Simulation summary

Task: estimate the Boltzmann equation in r²SCAN+rVV10 result for MgIn2GeN4 [I-42m, No. 121] (temperature: 900).
Answer: r2SCAN BTE lattice thermal conductivity at 900 K, averaged over x, y and z 16.73 W m⁻¹ K⁻¹, κ_lat along the lowest-conductivity axis (T = 900 K, BTE, r²SCAN) 15.72 W m⁻¹ K⁻¹, ratio of κ_L in the most conductive direction to that in the least conductive at 900 K (Boltzmann transport, r²SCAN) 1.10, mean relative phonon linewidth at 900 K (BTE, r2SCAN) 1.56 % and fractional contribution of intermode tunnelling to κ_ph at T = 900 K from the phonon Boltzmann equation in r2SCAN 1.28 %

Q: What does Boltzmann equation in r²SCAN+rVV10 give for chalcopyrite BeSiAs2 [I-42d, No. 122] (temperature: 900)?
A: The r2SCAN BTE lattice thermal conductivity at 900 K, averaged over x, y and z is 29.74 W m⁻¹ K⁻¹, the κ_lat along the lowest-conductivity axis (T = 900 K, BTE, r²SCAN) is 29.48 W m⁻¹ K⁻¹, the ratio of κ_L in the most conductive direction to that in the least conductive at 900 K (Boltzmann transport, r²SCAN) is 1.03 and the mean relative phonon linewidth at 900 K (BTE, r2SCAN) is 1.21 %.

Task: estimate the Boltzmann equation in r²SCAN result for GePN3 [P2_1, No. 4] (temperature: 900).
Answer: r2SCAN BTE lattice thermal conductivity at 900 K, averaged over x, y and z 14.92 W m⁻¹ K⁻¹, κ_lat along the lowest-conductivity axis (T = 900 K, BTE, r²SCAN) 13.43 W m⁻¹ K⁻¹, ratio of κ_L in the most conductive direction to that in the least conductive at 900 K (Boltzmann transport, r²SCAN) 1.25, mean relative phonon linewidth at 900 K (BTE, r2SCAN) 2.06 % and fractional contribution of intermode tunnelling to κ_ph at T = 900 K from the phonon Boltzmann equation in r2SCAN 1.99 %